Computed values

HSE06 predicts that the H–F complex (H<sub>i</sub>–F<sub>i</sub>) in bixbyite indium(III) oxide (No. 206) (charge +1, spin 1/2, about C1 symmetry, nucleus: F with 3 In at 2.14 to 2.40 Å and 1 O at 2.43 Å, part of the defect, 4.72 Å from the atom with the most spin) (remark: the defect's images may have set the spin's place; in a test radical the isotropic part was over 25% off the all-electron value) has a principal value of A(¹⁹F) with the smallest magnitude of -32.1 MHz, a middle-magnitude ¹⁹F HFC tensor principal component of -33.4 MHz, a largest-magnitude ¹⁹F HFC tensor principal component of 109 MHz and a core spin-polarization component of the ¹⁹F isotropic HFCC of -31.8 MHz. BEEF-vdW on rescaled rev-vdW-DF2 geometries predicts that I in place of one Si atom in the top plane of the Co/Si-terminated CoSi(100) surface (I relaxes off the site) (remark: the same calculation in rev-vdW-DF2 missed its lab check on pure metals; the clean slab may be magnetic) has a formation energy of substitutional I on the Si site relative to HI(g) − 1/2 H<sub>2</sub>(g) and Si(s) of -0.23 eV. ωB97X-D3(BJ) predicts that the transition state of the gas-phase ligand exchange Ir(acac)(CO)2 + BCl3 → IrCl(CO)2 + BCl2OC(CH3)(CHC(CH3)(O)) (singlet path, step 1 of 2; acac: acetylacetonate) has an imaginary frequency magnitude of 72 cm⁻¹ and a sum of Hirshfeld atomic charges Σq over the fragment from reactant 1 of 0.30 e. PBEsol on r²SCAN+rVV10 geometries predicts that La-doped anatase TiO<sub>2</sub> with 4 La substituting for Ti and 2 oxygen vacancies per 8 formula units (most stable of the configurations tested, unstressed P21/c structure, axes as in ideal anatase with a ≤ b) (remark: this method missed its lab check; the anatase cell is probably only metastable; the anatase cell is partly reconstructed) has an aa component of the electronic dielectric tensor of 4.28, a relative permittivity at optical frequencies for E ∥ b of 4.10 and an optical permittivity ε<sub>∞</sub> along c of 4.31. r²SCAN+rVV10//rev-vdW-DF2 predicts that the reaction Ti(CH3CH(CH3)O)4(g) + 3 AlH3(N(CH3)3)(g) → Al3Ti(s) + 3 N(CH3)3(g) + 4 CH3C(CH3)O(g) + 13/2 H2(g) (remark: this method missed its lab check, putting depositions too far uphill) has an E<sub>elec</sub>(products) − E<sub>elec</sub>(reactants) of 6.18 eV, a reaction free energy ΔG(T = 200 °C, p<sub>i</sub> = 1 bar for each gas) of -0.91 eV, a reaction free energy ΔG(T = 300 °C, p<sub>i</sub> = 1 bar for each gas) of -2.20 eV and a reaction free energy ΔG(T = 400 °C, p<sub>i</sub> = 1 bar for each gas) of -3.50 eV. PBEsol ΔSCF on r²SCAN+rVV10 geometries predicts that a C atom (bonded to 3 H and C) of intact adsorbed (1,3-cyclohexadiene)(methylcyclopentadienyl)iridium on uncovered (111) face of iridium (coverage 0.98 × 10¹⁴ cm⁻²) (remark: its lab check passed, but had no case like this; partly dissociated, with a bond stretched by over 18%) has a C 1s binding energy (referenced to the Fermi level, calibrated to one measured line) of 284.58 eV. r²SCAN+rVV10//rev-vdW-DF2 predicts that SiCl<sub>2</sub>CH<sub>3</sub> dissociation into CH<sub>3</sub> and SiCl<sub>2</sub> on the Si-terminated (011) surface of MnP-type RhSi (lattice axes b < a < c) (remark: not checked against measurements) has a ΔE<sub>r</sub> (each adsorbed species calculated separately) of -0.53 eV. r²SCAN+rVV10 gives the reaction O-WF5* + Si2H6 → O-WHF4* + SiH2(SiH3)F (ligand swap with a co-reactant; following O-H* + WF6 → O-WF5* + HF; the grafted W is bonded to one O of the surface) on α-cristobalite SiO<sub>2</sub>(101) surface with a single-silanol density of 4.9 nm⁻² (1.63 nm² slab cell) a Bader charge of the reacting W atom at the transition state of 3.29 e, a Bader charge of the reacting F atom at the transition state of -0.79 e, a Bader charge of the reacting Si atom at the transition state of 2.23 e and a Bader charge of the reacting H atom at the transition state of -0.55 e. LC-ωPBE-D3(BJ)/SMD//B3LYP-D4 predicts that the aqueous oxidation of the Si-H bond of Si(OSiH3)3-H (a cluster model of silicon's native oxide) by peracetic acid (3 additional explicit water molecules, 1 M etchant, stepwise oxidation) (remark: this method missed its lab check) has a ΔG(separated reactants → reactant complex) at 25 °C of 25.9 kJ/mol, a Gibbs energy of the addition intermediate at 25 °C measured from the isolated reactants of 72.5 kJ/mol, a free energy of the second transition state (H–O bond forming, Si–H and O–O bonds breaking, hydrogen transfer) with respect to the isolated reactants at 25 °C of 126.7 kJ/mol and a Gibbs energy ΔG of the post-reactive complex relative to the reactants at infinite separation (25 °C) of -433.9 kJ/mol. RPA@PBEsol//r²SCAN+rVV10 gives DEZn adsorbed on clean Mo(110) (adsorbed without dissociation, 0.89/nm²) (remark: not checked against measurements; at best metastable, as a reacted form is lower in r2SCAN+rVV10) an adsorption energy E<sub>ads</sub> (negative = exothermic) of -1.44 eV. ωB97X-D3(BJ) predicts that the gas-phase reaction CH3CH2OH + Si(OCH3)(OSiH3)3 → CH3OH + Si(OSiH3)3(OCH2CH3) (second reactant: a molecular model of a methoxy group; surface modeled: silica) has a Δ‡S at 298 K and 1 bar (singlet PES, referenced to separated reactants) of -231.4 J/(mol K) and a ZPE contribution to ΔH‡ relative to the separated reactants on the singlet surface of 2.2 kJ/mol. scalar-relativistic LDA gives an isolated pair of neutral S and Ru atoms (lowest electronic state found, head-on collision, by centre-of-mass energy) (remark: not checked against measurements) a minimum approach distance at an energy of 1000 eV of 0.543 Å and a minimum approach distance at an energy of 3000 eV of 0.3715 Å. r2SCAN predicts that a zinc–oxygen divacancy (V<sub>Zn</sub>–V<sub>O</sub>) in monoclinic IGZO (InGaZnO<sub>4</sub>) (No. 10) (row-ordered Ga/Zn, charge state 0, at the O site coordinated by 2 Ga (1.88–2.15 Å) and 2 Zn (1.97 Å)) has a net Bader charge of one gallium atom located 2.8 Å from the centre of the defect of 1.86 e, a net Bader charge of one oxygen atom located 2.9 Å from the centre of the defect of -1.29 e, a mean Bader charge on 2 O atoms at 3.1 Å from the defect centre of -1.29 e, a net Bader charge of one oxygen atom located 3.3 Å from the centre of the defect of -1.28 e, a net Bader charge of one gallium atom located 3.4 Å from the centre of the defect of 1.94 e and a net Bader charge of one zinc atom located 3.4 Å from the centre of the defect of 1.35 e. B2GP-PLYP-D3(BJ)//ωB97X-D3(BJ) gives the gas-phase dissociative ionization e⁻ + CF3CHFCF3 → CF3CHCF3 + F⁺ + 2 e⁻ (parent molecule: 1,1,1,2,3,3,3-heptafluoropropane) (remark: this method's mean absolute error is over its lab check's limit) a thermochemical reaction threshold ΔE(0 K) of 21.91 eV. ωB97M-V//ωB97X-D3(BJ) predicts that gaseous Te(SMe) (name: (methanethiolato)tellurium) (remark: not checked against measurements; a ground state's spin is unsure) has an adiabatic ionisation potential (AIP) of 8.21 eV. r2SCAN gives a substitutional Co impurity at the N site (Co<sub>N</sub>) in cubic zirconium mononitride (ZrN) (No. 225) (chemical potentials bounded by the elemental phases or spontaneous vacancy formation, competing compounds not considered) (remark: not checked against measurements) a dissolution energy of Co from bulk Co (Zr-rich) of 1.86 eV and a dissolution energy of Co from bulk Co (N-rich) of 4.07 eV. HSE06 gives H diffusing interstitially in α-calcium fluoride (path: the lowest for long-range travel, charge +1) (remark: not checked against measurements) a lowest principal value of the migration dipole tensor, P<sub>saddle</sub> − ⟨P<sub>ground</sub>⟩ with the ground state averaged over its orientations (positive when it dilates the lattice) of -1.2 eV, a middle eigenvalue of ΔP = P<sub>saddle</sub> − ⟨P<sub>ground</sub> state⟩, with ⟨ ⟩ the average over orientations (positive for lattice expansion) of -0.4 eV and a largest principal value of the saddle-point elastic dipole tensor relative to the orientationally averaged ground-state dipole tensor (positive for lattice expansion) of 2.9 eV. transition-state theory on r²SCAN+rVV10 predicts that the reaction O-H* + Hf(NMe2)4 → O-Hf(NMe2)3* + HNMe2 (Hf(NMe2)4 = tetrakis(dimethylamido)hafnium) at a full inhibitor layer of aniline (bound by aniline + OH* → C6H6N* + H2O; 2.7 per nm²) on amorphous TiO2 with 4.1 OH per nm² (1.46 nm² cell, gas at 10 Pa) (remark: not checked against measurements; a surface atom is drawn up, over an unknown barrier; one patch of a glass that a learned potential made; with estimated vibrations) has a log10 of the reverse rate constant in s⁻¹ at 250 °C of 5.2, an Arrhenius activation energy for desorption of the gaseous product at 250 °C of 1.41 eV, a base-10 logarithm of the Arrhenius A factor for release of the gaseous product from the surface, in s⁻¹, at 250 °C of 18.0 and a log10[k<sub>des</sub>(product) (s⁻¹)] at 250 °C of 4.4. ωB97X-D3(BJ) predicts that the gas-phase ligand exchange Pt(MeCp)(CH3)3 + SiH2I2 → Pt(MeCp)(CH3)2I + SiH2ICH3 has a Δ<sub>r</sub>S(298 K, 1 bar) of -9.3 J/(mol K) and a zero-point energy correction to the reaction enthalpy of 1.8 kJ/mol. binary-encounter-Bethe (BEB) theory on Hartree-Fock orbitals with an ωB97M-V threshold predicts that gaseous MnI(CO)4 (name: tetracarbonyliodomanganese) (remark: not checked against measurements; its ionization threshold is unsure; Hartree-Fock's electronic state may differ from DFT's) has a ⟨σ<sub>ion</sub> v⟩ for Maxwellian electrons at kT_e = 2 eV of 6.8e-16 m³/s, a ⟨σ<sub>ion</sub> v⟩ for Maxwellian electrons at kT_e = 3 eV of 4.4e-15 m³/s, a ⟨σ<sub>ion</sub> v⟩ for Maxwellian electrons at kT_e = 5 eV of 2.4e-14 m³/s and a ⟨σ<sub>ion</sub> v⟩ for Maxwellian electrons at kT_e = 10 eV of 1.2e-13 m³/s. LDA predicts that monoclinic Hf<sub>0.25</sub>Zr<sub>0.75</sub>O<sub>2</sub>, space group P21/c, with Ce substituted on 6.25% of the cation sublattice (fully relaxed, single Zr<sub>23</sub>Hf<sub>7</sub>Ce<sub>2</sub>O<sub>64</sub> SQS) has a smallest pseudocubic lattice constant of 5.106 Å, an intermediate-length cell edge in the pseudocubic setting of 5.192 Å and a longest pseudocubic lattice constant of 5.257 Å. HSE06 on r²SCAN geometries gives an In atom (bonded to 6 O; 3.69 Å from the defect) at an O vacancy (charge 0; the missing O was bonded to 2 In, 1 Ga and 1 Zn; nearest metals Zn at 1.4 Å, In at 2.3 Å, In at 2.4 Å, Ga at 2.4 Å and Zn at 3.5 Å) in a-InGaZnO (In:Ga:Zn = 2:1:1) (remark: such values missed their lab check, which had only other elements; a learned potential made the glass; it may ionize in a larger cell) an indium-115 quadrupolar coupling C_Q of 217 MHz. r²SCAN+rVV10 gives the reaction Si-O + H2O → Si-OH + H-O of one molecule with one Si-O bond in CaMgSi<sub>2</sub>O<sub>6</sub> glass (for one 1.61 Å Si–O bond chosen for a low-energy transition state, attacked Si bonded to 4 O, leaving O bonded to 1 Si and 3 Ca at 94°, 105° and 136° to that bond) (remark: a learned potential made the glass; other bonds change too) a zero-point energy correction to the pre-reaction complex energy (relative to the free gas and the empty glass) of 0.10 eV. HSE06 ΔSCF on r²SCAN geometries gives an O atom (neighbours Zn at 1.88 Å (which has 4 O), Zn at 1.92 Å (4 O), In at 2.11 Å (6 O); 3.79 Å from the defect) at an O vacancy holding one H (charge -1; as H on metal; the missing O was bonded to 2 In and 2 Zn; nearest metals Zn at 1.9 Å, In at 2.1 Å, In at 2.1 Å, Zn at 2.5 Å and In at 3.2 Å) in a-InGaZnO (In:Ga:Zn = 5:1:6) (remark: not checked against measurements; a learned potential made the glass; it may ionize in a larger cell; metals trap two of the electrons, and in HSE06 such forms are almost never as stable as charge +1; without the cell's charged background, about 0.2 eV higher per unit of positive charge) a ΔBE(O 1s) relative to the O mean in the defect-free film of -0.43 eV. rev-vdW-DF2 on r²SCAN+rVV10 geometries predicts that one Zr atom on free-standing nanoporous graphene with a F-terminated one-ring pore (6 C atoms removed, 6 rim atoms each bonded to one F) (remark: not checked against measurements; a trap on the path costs more to leave) has a through-sheet diffusion barrier from where the atom lands of 0.29 eV. r²SCAN with a full core hole gives an O atom (neighbours Ga at 1.87 Å (which has 4 O), In at 2.13 Å (4 O), In at 2.16 Å (5 O); 2.76 Å from the defect) at an O vacancy (charge 0; the missing O was bonded to 1 In, 1 Ga and 2 Zn; nearest metals Ga at 1.7 Å, Zn at 1.9 Å, Zn at 2.0 Å, In at 2.9 Å and Ga at 3.2 Å) in a-InGaZnO (In:Ga:Zn = 4:2:3) (remark: such values missed their lab check; a learned potential made the glass) an O K-edge NEXAFS onset shift referenced to the same atom without the defect of -0.21 eV and a defect-induced shift of the same atom's O K-edge absorption centroid of -0.08 eV. r2SCAN predicts that a Si dangling bond (backed by one Ge, one O and one Si) with added O near the interface of HfO2/SiO2 on Si0.75Ge0.25(001) strained to Si (0.6 Å below interface 1 on the Si<sub>0.75</sub>Ge<sub>0.25</sub> side, top SiO<sub>2</sub>/Si<sub>0.75</sub>Ge<sub>0.25</sub>(001) interface) (remark: one site in one model; the site was built around H, so may be tight; a lower structure may be missing; the passivant also bonds to other atoms; the defect moves or rebonds away from this site; not checked against measurements) has an E<sub>b</sub>(O) at constant q = +1 (vs. free O atom, E<sub>b</sub> > 0 means bound) of 6.37 eV and an E<sub>b</sub> vs. free O atom (E<sub>F</sub> = E<sub>V</sub> of Si<sub>0.75</sub>Ge<sub>0.25</sub>, positive when bound) of 6.37 eV. r2SCAN predicts that slip by 1/2[1-11] on (110) in cubic vanadium (V) (No. 229) (biaxially stretched by 2% in the plane) has a magnitude of the slip vector of 2.635 Å. r2SCAN gives O-deficient site (V_O) with 2 F added, close to the a-HfO<sub>2</sub>/a-InGaZn<sub>4</sub>O<sub>7</sub> interface (z = 1.0 Å into amorphous HfO<sub>2</sub>, with z = 0 at interface 1) (remark: one site in one model; the defect moves or rebonds away from this site; a lower structure may be missing; not checked against measurements) a BE (positive if bound) vs. 2 separate interstitial F 4.1 Å into a-HfO<sub>2</sub>, E<sub>F</sub> set at the a-InGaZn<sub>4</sub>O<sub>7</sub> VBM of -2.00 eV, a binding energy, positive = bound, referenced to 2 separate F interstitial atoms 4.1 Å into the amorphous HfO<sub>2</sub>, at E<sub>F</sub> = E<sub>mid</sub>(a-InGaZn<sub>4</sub>O<sub>7</sub>) of 0.27 eV and a binding energy of 2 F atoms relative to separate interstitials 4.1 Å into amorphous HfO<sub>2</sub> (positive if bound), Fermi level at the amorphous InGaZn<sub>4</sub>O<sub>7</sub> conduction-band edge of 0.27 eV. a collision-limit estimate on CCSD(T)//PBE0-D3(BJ) predicts that the gas-phase reaction BHMe2 → BMe2 + H (remark: not checked against measurements) has an upper bound on log10(k∞/s⁻¹) at 200 °C of -31.1, an upper bound on log10(k∞/s⁻¹) at 300 °C of -22.7 and an upper bound on log10(k∞/s⁻¹) at 400 °C of -16.8. PBEsol gives wurtzite Zn0.67Mg0.33O with uncompensated vacancies on 4.17% of the O sites (stress-free, one quasi-random Zn32Mg16O46 cell) (remark: not checked against measurements) a v<sub>L</sub> along c at constant D of 6.31 km s⁻¹. r2SCAN gives an O atom (bonded to 2 In and 1 Ga; to 2 In and 2 Ga without the defect; 2.21 Å from the defect) at an O vacancy (charge +2; the missing O was bonded to 1 In and 2 Ga; nearest metals Ga at 1.8 Å, Ga at 2.2 Å, In at 2.7 Å, Ga at 3.5 Å and Ga at 3.5 Å) in amorphous In-Ga oxide (In:Ga = 1:2) (remark: not checked against measurements; a learned potential made the glass; includes a lasting rearrangement of the glass; without the cell's charged background, about 0.2 eV higher per unit of positive charge; with the core hole its sign may differ) an O 1s binding energy shift in the initial-state approximation, relative to the O mean in the pristine film of -0.01 eV and an O 1s binding energy shift in the initial-state approximation, relative to the same atom without the defect of 0.39 eV.